DFT results

formula	space group	method	result
Ni2PdB	Cmcm	r²SCAN	average Bader volume of Ni 9.9 Å³; average Bader volume of Pd 14.3 Å³; average Bader volume of B 7.0 Å³
tetragonal SiS2	I-42d	r²SCAN	energy separation ΔE to the next valence band 0.19 eV
ZrPdGe	P21/m	HSE	computed bandgap energy 0.00 eV
NaBiGeS3	P21/m, monoclinic	r2SCAN+rVV10 shifted to the HSE06 gap	long-wavelength refractive index 2.90; electronic part of the relative permittivity (ε_el) 8.41; real part of the complex refractive index at 589 nm 3.42; Δn (long-wavelength limit) 0.532; optical birefringence at 589 nm 1.349; photon energy hν at the 1 per micron onset of direct absorption 1.88 eV
V-Pd-Au compound VPd2Au2	I4/mmm, tetragonal	r²SCAN	log-log slope of magnetic moment versus volume 1.53; modulus of hydrostatic compression 161 GPa
Fe3NiSi (iron nickel silicide)	P213, cubic	r²SCAN	mean atoms-in-molecules (AIM) charge on Fe 0.27 e; mean atoms-in-molecules (AIM) charge on Ni -0.70 e; mean atoms-in-molecules (AIM) charge on Si -0.10 e
Y2Ir3PtSi4 (yttrium iridium platinum silicide)	P-4m2, tetragonal	r²SCAN	shear modulus 73.7 GPa; elastic modulus (E) 196 GPa; Poisson ratio (ν) 0.33; ρ 10.6 g/cm3; modulus of hydrostatic compression 188 GPa; universal anisotropy index A^U 0.04
Mg2GaCrN4	Pmn21	r²SCAN	K/G 2.23; longitudinal sound velocity 7.89 km s⁻¹; transverse acoustic velocity 4.18 km s⁻¹; average elastic wave velocity v_m 4.67 km s⁻¹; Debye temperature 611 K; κ_L,min 1.7 W/m·K
Mn2Pt5In	Pbam	r²SCAN	resistivity × MFP, worst axis 22.0 ×10⁻¹⁶ Ω m²; spin polarization of the current 60 %
Hf2Ta4C3P3	C2/c, monoclinic	r²SCAN	distance between the nearest tantalum and carbon atoms 2.23 Å; distance between the nearest hafnium and carbon atoms 2.28 Å; distance between the nearest tantalum and phosphorus atoms 2.58 Å
LuYCr2O8 (lutetium yttrium chromium oxide)	F222, orthorhombic	r2SCAN+U shifted to the HSE06 gap	long-wavelength refractive index 2.19; electronic part of the relative permittivity (ε_el) 4.78; real part of the complex refractive index at 589 nm 2.59; Δn (long-wavelength limit) 0.162; optical birefringence at 589 nm 0.088; photon energy hν at the 1 per micron onset of direct absorption 2.31 eV
ordered Mg0.5Zn0.5S	Pmc21, orthorhombic	r²SCAN	m_e* 0.25 mₑ
Na3LiZr2O6 (sodium lithium zirconium oxide)	C2/m, monoclinic	r2SCAN shifted to the HSE06 gap	photon energy hν at the 1 per micron onset of direct absorption 6.30 eV; computed energy difference ΔE (absorption onset minus band gap) 0.23 eV; photon energy hν at the 10 per micron onset of direct absorption 6.61 eV; 589 nm absorption coefficient due to k-conserving transitions 0.00 per μm; η_max of an ideal 0.5 μm thick solar cell (direct transitions only) 0.0 %
BaCu4TiO(PO4)4	P4212, tetragonal	r2SCAN+U	asymptotic Curie temperature -15 K
Sr-Zn-In compound Sr2Zn3In	Fmmm, orthorhombic	r²SCAN	computed bandgap energy 0.00 eV
Y-Zr-In compound Y4ZrIn5	P4/mmm, tetragonal	r²SCAN	shear modulus 29.2 GPa; elastic modulus (E) 76.6 GPa; Poisson ratio (ν) 0.31; ρ 6.70 g/cm3; modulus of hydrostatic compression 67.8 GPa; universal anisotropy index A^U 3.2